Computed values

We ran r2SCAN+rVV10 on As1 Ba3 P2 (P-62m, No. 189) and found that its electron eff. mass (ab plane) is 0.87 m_e and its me* along c is 0.20 m_e.

We ran r2SCAN+rVV10 shifted to the HSE06 gap on Ba4 S1 Se3 (Cmmm, No. 65) and found that its direct absorption edge (α = 1 μm⁻¹) is 3.04 eV, its calculated offset of the absorption onset above the band gap is 0.19 eV, its direct absorption edge (α = 10 μm⁻¹) is 3.30 eV, its α_dir(589 nm) is 0.00 per μm and its ideal solar cell efficiency for a 0.5 μm thick absorber with direct absorption only is 4.0 %.

When Ga3 Ni4 Zn1 (P4/mmm, No. 123) is calculated with r²SCAN, the unscreened Drude ħω_p is 6.95 eV, the lowest bulk plasmon energy is 15.42 eV, the quasi-static Q_LSPR (−ε1/ε2) at 633 nm is 0.28, the percentage of solar radiation absorbed by an opaque slab is 38 %, the visible transmittance T_vis at a film thickness of 10 nm is 43 % and the width of the hyperbolic frequency range is 0.00 eV.

We ran r²SCAN on H6 K2 O10 Se1 Te1 (C2/c, No. 15) and found that its average electron effective mass is 0.71 m_e.

When ZnTe (F-43m) is measured, the refractive index is 3.1 (300 K, near the band gap, on its long-wavelength side). When ZnTe (cubic, F-43m) is measured, the refractive index is 2.99 (at 633 nm). When wurtzite ZnTe is calculated with r2SCAN shifted to the HSE06 gap + spin-orbit coupling, the real part of the refractive index at 589 nm with the electric field perpendicular to c is 2.99 and the refractive index along the c axis at 589 nm is 3.02.

We ran r²SCAN on MoRu4Ga3 (I4/mmm) and found that its plasma frequency is 3.78 eV, its RMS Fermi velocity is 5.35 ×10⁵ m/s, its ρλ is 19.6 ×10⁻¹⁶ Ω m², its lowest free-carrier plasma energy is 2.97 eV, its maximum Drude plasma frequency is 4.13 eV and its figure of merit ρλ along the optimal transport axis is 17.4 ×10⁻¹⁶ Ω m².

We ran r2SCAN+U+rVV10 on Br8 Rb1 Ti2 (P-1, No. 2) and found that its Ti NQCC (absolute value) is 22.1 MHz and its highest-frequency Ti NQR line is 4.63 MHz.

When ScTaFe2 (Fm-3m) is calculated with r²SCAN, the ε1 at 633 nm is 9.0 and the absorptive part ε2 of the complex permittivity for 633 nm light is 24.

We ran r²SCAN on Ba1 Pd1 Pt1 Sn2 (I-4m2, No. 119) and found that its reflectance at 450 nm is 39 %, its reflectance at 550 nm is 35 %, its reflectance at 633 nm is 53 % and its reflectance at 650 nm is 55 %.

We ran HSE on F9 Mg2 Rb3 Sn1 (P-3m1, No. 164) and found that its calculated min. direct gap is 5.65 eV, its calculated band gap including spin-orbit coupling is 5.46 eV and its calculated spin-orbit-corrected direct band-gap energy is 5.59 eV.

We ran r²SCAN on CaNi3B2 (P6422) and found that its mean atoms-in-molecules (AIM) charge on Ca is 1.30 e, its mean atoms-in-molecules (AIM) charge on Ni is -0.18 e and its mean atoms-in-molecules (AIM) charge on B is -0.38 e.

When C5H10CuO6 (P21, No. 4) is calculated with r2SCAN+rVV10, the stiffness matrix element C46 is 0.0 GPa.

When Cu1 Rh1 Zr4 (I422, No. 97) is calculated with r²SCAN, the volume per atom is 19 Å3/atom.

We ran r2SCAN+rVV10 on Cl6 H4 N1 Os1 (P-1, No. 2) and found that its calculated min. direct gap is 1.05 eV and its calculated band gap including spin-orbit coupling is 0.89 eV.

We ran r²SCAN on Cu3 Pt2 (R-3m, No. 166) and found that its mean atoms-in-molecules (AIM) charge on Pt is -0.33 e and its mean atoms-in-molecules (AIM) charge on Cu is 0.22 e.

We ran r²SCAN on Al2 Co2 Ge1 (P-3m1, No. 164) and found that its dNN(Co–Ge) is 2.38 Å and its dNN(Co–Al) is 2.45 Å.